Calculated properties

Crystal; Symmetry; Case; Method; Harmonic average of the effective mass of holes over crystal directions [m_0]
SnGeO2; P4/nmm, tetragonal; -0.8% biaxial strain parallel to (001); LDA (VWN); 1.224